DFT results

We ran r2SCAN+rVV10 shifted to the HSE06 gap on Rb2AgMgCl5 [Cmc21] and found that its static index of refraction (electronic only) is 1.68, its electronic dielectric constant is 2.84, its real part of the complex refractive index at 589 nm is 1.71, its static electronic birefringence is 0.011, its birefringence Δn at 589 nm is 0.012 and its Abbe no. is 45. We ran r2SCAN meta-GGA on Co3WTi4 [P4/mmm] and found that its volume per atom is 14.1 Å³ per atom. When AuRb4O [Cmcm] is calculated with r2SCAN+rVV10, the unscreened free-carrier plasma energy ħω_p is 1.60 eV, the minimum Drude plasma frequency over polarization directions is 0.86 eV, the energy of the lowest plasmon mode is 6.15 eV, the solar energy absorption of an opaque layer is 78 %, the T_lum (film thickness 10 nm) is 90 % and the width of the photon-energy range with hyperbolic dispersion is 0.00 eV. When Mo6CaSe4S4 [P1] is calculated with r2SCAN meta-GGA, the ΔH_f is -0.94 eV atom⁻¹. When Np2FeK3O9 [P-3m1] is calculated with r2SCAN meta-GGA, the E_above_hull is 31 meV per atom, the energy of cohesion is 5.35 eV atom⁻¹, the crystal density is 6.30 g/cc and the DFT+SOC formation energy is -2.617 eV atom⁻¹. We ran r2SCAN+rVV10 on HoPm3Cs4S8 [R-3m] and found that its E_above_hull is 6 meV per atom and its crystal density is 4.83 g/cc. When FeP4 [C2/c] is calculated with r2SCAN meta-GGA, the ΔH_f is -0.34 eV atom⁻¹. We ran r2SCAN meta-GGA on Rh6Mg5Sb [Immm] and found that its N(E_F) with SOC is 0.31 per eV per atom.